## monoclinic PtTiS4 [P2/m, #10]
PBE0 results
calculated electronic band gap: 1.59 eV

## trigonal AlGaIn4N6 [P3m1, #156], -1% axial strain in the [11-20] direction
DFT-LDA results
volume: 13.6 Å3/atom

## TaMoSSe3 [P3m1], +2% biaxial strain in the (0001) plane
PBE+D3(BJ) results
lattice constant a: 3.388 angstrom
c: 12.40 angstrom
ρ: 7.358 g/cm3
mean nearest-neighbour (NN) spacing: 2.532 angstrom
d_min(Ta–first shell): 2.472 angstrom
longest Ta–neighbour distance in the first coordination sphere: 2.602 angstrom

## Ge3Si3N8 [C2], +1.5% biaxial strain in the (100) plane
DFT (PBEsol) results
E(ε) − E(0): 4.317 meV/atom
average in-plane stress (σxx + σyy)/2 (tensile > 0): 4.492 GPa

## triclinic MnAs4 [P-1, #2]
PET-OMat-S (machine-learned potential) results
volume: 18.4 Å3/atom

## orthorhombic TiHfPbSrO6 [Pmm2, #25]
DFT (PBE) results
remark: doubtful
average electron effective mass: 0.80 m0

## trigonal ordered ZnS0.5Se0.5 [P3m1, #156], +1% biaxial strain parallel to (0001)
DFT (PBE) results
volume: 22.1 Å3/atom

## trigonal VMnCS [P3m1, #156]
DFT (PBE) results
electronic density of states near the Fermi level (within about 0.2 eV): 0.664 states/eV per atom
spin polarization P close to the Fermi level: 6.68 %
maximum site-projected spin moment: 2.155 μB